La3IrNSe [P2_1/m], Mössbauer signal from 193Ir nuclei by r2SCAN+rVV10 -> isomer shift against Ir metal (Ir) 3.66 mm/s
La7In3N2 [Cmmm] by r²SCAN -> states at the Fermi level 0.71 per eV per atom
B2 MnNi [Pm-3m] by r²SCAN -> bulk modulus 151 GPa
Rb3Cd2MnF9 [P-3m1] by r2SCAN+U -> hole mass (in the ab plane) 2.3 m_e, hole mass (along c) 4.7 m_e
CsReH2Cl8 [P-1] by r2SCAN+rVV10 -> net moment 0.00 μB per atom
Pd5Bi6 [Immm] by r²SCAN -> colour CIELAB (L*) 80, colour CIELAB (a*) 4, colour CIELAB (b*) 5, colour CIELAB (C*) 7
LaCoPO (lanthanum cobalt phosphide oxide) [P4/nmm] by r²SCAN -> elastic constant (C11) 222 GPa, elastic constant (C12) 52.2 GPa, elastic constant (C13) 74.4 GPa, elastic constant (C33) 141 GPa, elastic constant (C44) 49.5 GPa, elastic constant (C66) 73.0 GPa
Sr2Pd6InSi [C2/m] by r²SCAN -> absorption of a small sphere in water (400 to 700 nm) 19 μm²/μm³, absorption of a small sphere in water (700 to 1350 nm) 7.9 μm²/μm³
ScTiZn2 [Fm-3m] by r²SCAN -> calculated band gap 0.00 eV
Ba2ZrH8 [Pnma] by r2SCAN shifted to the HSE06 gap -> refractive index at long wavelengths 2.02, electronic permittivity 4.08, refractive index at 589 nm 2.09, birefringence at long wavelengths 0.032, birefringence at 589 nm 0.038, Abbe number 19
SrMgAuZn2 [Imm2] by r²SCAN -> bulk modulus 55 GPa
CsTlPaCl6 [P-31c] by r2SCAN+rVV10 -> electrons per atom (filled shells, Cs 5p) 6.0, band centre from the valence band top (filled shells, Cs 5p) -8.83 eV, electrons per atom (filled shells, Tl 6s) 2.0, band centre from the valence band top (filled shells, Tl 6s) -5.42 eV, electrons per atom (filled shells, Tl 6p) 0.6, electrons per atom (filled shells, Pa 6d) 2.2